r2SCAN meta-GGA predicts that a Ga atom (bonded to 4 O at 1.82 to 1.89 Å) (the lower in coupling of 2 such) in melt-quenched amorphous InGaZnO4 (quench rate 270 K/ps) (non-defective cell, melt-quench realization 8) (remark: such values missed their lab check; a learned potential made the glass) has a ⁷¹Ga C_Q of 12.1 MHz and a quadrupolar asymmetry parameter ηQ of 0.41.
LAK on r²SCAN geometries predicts that a Ga atom (bonded to 4 O at 1.82 to 1.92 Å) in amorphous In-Ga-Zn-O (In:Ga:Zn = 1:3:2) (non-defective cell, melt-quench realization 7) (remark: such values missed their lab check; a learned potential made the glass) has a ⁷¹Ga C_Q of 20.5 MHz.
HSE06 on r²SCAN geometries gives a Ga atom (with a share of the trapped electrons; neighbours O at 1.90, 1.91 and 2.09 Å; nearest metal Ga at 2.54 Å; 1.79 Å from the defect) at an O vacancy holding one H (charge -1; as H on metal; the missing O was bonded to 2 Ga and 1 Zn; nearest metals Ga at 1.2 Å, Ga at 1.8 Å, Zn at 2.5 Å, Ga at 3.3 Å and Ga at 3.3 Å) in amorphous ternary oxide containing gallium and zinc in a mole ratio of 5 to 1 (remark: such values missed their lab check; a learned potential made the glass; metals trap two of the electrons, and in HSE06 such forms are almost never as stable as charge +1) a ⁷¹Ga C_Q of -32.6 MHz and a quadrupolar asymmetry parameter ηQ of 0.74.
r2SCAN meta-GGA gives a Ga atom (bonded to 4 O; 2.66 Å from the defect) at an O vacancy holding one H (charge -1; as H on metal; the missing O was bonded to 1 In and 2 Ga; nearest metals Ga at 1.9 Å, In at 2.5 Å, Ga at 2.7 Å, In at 3.0 Å and In at 3.6 Å) in amorphous In-Ga-Zn-O (In:Ga:Zn = 1:2:1) (remark: such values missed their lab check; a learned potential made the glass; metals trap two of the electrons, and in HSE06 such forms are almost never as stable as charge +1; includes a lasting rearrangement of the glass) a ⁷¹Ga C_Q of -30.1 MHz and a quadrupolar asymmetry parameter ηQ of 0.81.